DFT results

r²SCAN gives LiMgAlIrO6 (C2) an E_f of -1.94 eV/atom.

r²SCAN gives GaRuNbO6 (P-1) an E_f of -2.08 eV/atom.

r2SCAN+U gives Mn2Au2O5 (C2) an E_f of -1.24 eV/atom.

r2SCAN+rVV10 predicts that BaSeS2 (P-421m) has an E_f of -1.31 eV/atom.

r²SCAN gives CaTi2O5 (Pnma) (nonmagnetic calculation) an E_f of -3.35 eV/atom.

r2SCAN+rVV10 gives Sr2MgP2 (Cmc21) an E_f of -1.24 eV/atom.

r2SCAN+rVV10 predicts that GaGe2As (I-42d) has an E_f of -0.05 eV/atom.

r²SCAN gives YZnGaO4 (P31m) an E_f of -2.58 eV/atom.

r2SCAN+rVV10 predicts that PtTiF7 (P1) has an E_f of -2.60 eV/atom.

r²SCAN gives SiB2O5 (Pbam) an E_f of -2.58 eV/atom.

r2SCAN+rVV10 predicts that Zn2PdIrS5 (Pm) has an E_f of -0.63 eV/atom.

r²SCAN gives In2RuO5 (Pnma) an E_f of -1.36 eV/atom.

r²SCAN gives CaMg3Nb5 (P21/m) an E_f of 0.02 eV/atom.

r²SCAN gives ScIn3O6 (P2/c) an E_f of -2.34 eV/atom.

r2SCAN+rVV10 gives Au2IrWSe6 (P21) an E_f of -0.23 eV/atom.

r²SCAN gives Cu2PdGeO5 (P63/mmc) an E_f of -0.82 eV/atom.

r2SCAN+U predicts that CaMgO2 (C2/c) has an E_f of -3.06 eV/atom.

r²SCAN gives Cu5GaO4 (P1) an E_f of -0.88 eV/atom.

r2SCAN+rVV10 gives LaBi2ScO6 (P-1) an E_f of -2.60 eV/atom.

r²SCAN gives HfCuSi (Pnma) an E_f of -0.64 eV/atom.

r2SCAN+rVV10 gives PbWS4 (I41/a) an E_f of -0.49 eV/atom.

r²SCAN gives Y3WN5 (R-3m) an E_f of -1.46 eV/atom.

r2SCAN+rVV10 gives Zn2In2S5 (P21/c) (nonmagnetic calculation) an E_f of -0.86 eV/atom.

r²SCAN gives FeCo2Ga4 (P4/mmm) an E_f of -0.14 eV/atom.